Task: estimate the r2SCAN+D3(BJ) result for In2 S1 Se1 in No. 8 (under uniaxial strain of -1% in the [010] direction).
Answer: lattice constant a 11.61 Å, b 3.984 Å, calculated density 5.568 g/cc, avg. NN distance r_NN 2.591 Å, shortest bond length from Se to its first coordination sphere 2.669 Å and distance from selenium to the furthest atom in its first coordination sphere 2.669 Å

Task: estimate the HSE06 result for Hg1 Se1 Te2 Zn2 in No. 44 (under uniaxial strain of +0.5% in the [010] direction).
Answer: lattice constant a 4.330 Å, b 4.376 Å, c-axis length 18.42 Å, calculated density 6.333 g/cc, avg. NN distance r_NN 2.619 Å and shortest bond length from Hg to its first coordination sphere 2.690 Å

Q: What does HSE06 give for Cd1 Cl6 Cs2 Ge1 in No. 225?
A: The lattice constant a is 10.61 Å, the calculated density is 3.693 g/cc and the avg. NN distance r_NN is 2.870 Å.

Task: estimate the r2SCAN result for Al3 As1 In1 P3 in No. 25 (at a pressure of 1.5 GPa).
Answer: lattice constant a 3.957 Å, b 3.957 Å, c-axis length 11.20 Å, calculated density 3.442 g/cc, avg. NN distance r_NN 2.398 Å and shortest bond length from P to its first coordination sphere 2.367 Å